{"compound": "Sc2ZnSb", "space_group": "Amm2", "method": "r²SCAN", "absorption of a small sphere in water (400 to 700 nm) [μm²/μm³]": 14, "absorption of a small sphere in water (700 to 1350 nm) [μm²/μm³]": 9.2}
{"compound": "Ni₂PdCu₆", "space_group": "P6̄m2", "method": "r²SCAN", "absorption of a small sphere in water (400 to 700 nm) [μm²/μm³]": 20, "absorption of a small sphere in water (700 to 1350 nm) [μm²/μm³]": 3.9}